Q: What does RPBE//rev-vdW-DF2 give for *CH₃OH → *CH₂OH + *H over Ru(0001)?
A: The intrinsic activation energy of the surface step, from the adsorbed reactant is 0.88 eV and the TS energy vs. gas-phase reactant is 0.76 eV.

Q: What does RPBE//rev-vdW-DF2 give for *BHF₂ → *BF₂ + *H over Mo(110)?
A: The intrinsic activation energy of the surface step, from the adsorbed reactant is 0.13 eV and the TS energy vs. gas-phase reactant is -0.40 eV.

Q: What does RPBE//rev-vdW-DF2 give for CHC(O)CCHCHC(a) → CCHCHCCO(a) + CH(a) on the rhodium (211) surface?
A: The intrinsic activation energy of the surface step, from the adsorbed reactant is 0.73 eV.

Q: What does optB88-vdW//rev-vdW-DF2 give for CH₃CH(CH₃)OH* → CH₃CH(CH₃)O* + H* on Ir(111) precovered with 11.6 F/nm² (surface cell area 1.03 nm²) (remark: the same calculation in rev-vdW-DF2 missed its lab check on clean surfaces' barriers)?
A: The intrinsic activation energy of the surface step, from the adsorbed reactant is 1.48 eV and the transition-state destabilization relative to the clean surface, both energies referenced to the gas (positive = less stable) is -0.77 eV.